Simulation summary

Formula, Symmetry, System, Functional, Remark, Largest displacement magnitude among host-lattice atoms [Å]
Ca3RuO6, R-3, "neutral O vacancy (site 1 of 2), 40-atom cell", r2SCAN, -, 0.741
hafnium ditelluride, "P6₃mc, no. 186", "neutral Hfᵢ, 24-site supercell", r2SCAN+D3(BJ), -, 0.129
Ba₃Rh₂BiO₉, "P3̄m1, no. 164", "neutral Cᵢ, 30-site supercell", r2SCAN, -, 1.041
Ca3PdGe3, Cmcm, "neutral Ge interstitial, 28-atom cell", r2SCAN, doubtful: a label or description may not fit the structure that was computed, 1.553
Cs₂HfBrI₅, "I4mm, no. 107", "neutral Hᵢ, 36-site supercell", PBEsol, -, 0.217
LaZn₂Al₂, "I4/mmm, no. 139", "neutral Laᵢ, 25-site supercell", PBEsol, -, 1.667
cubic barium fluoride, "Fm3̄m, no. 225", "neutral Heᵢ, 24-site supercell", HSE06, -, 0.013
PtCu₆, "R3̄, no. 148", "neutral Oᵢ, 28-site supercell", r2SCAN, -, 0.170